Simulation summary

When Hf2NbTe2 [I4/mmm] is calculated with r2SCAN+rVV10, the formation energy is -0.69 eV per atom.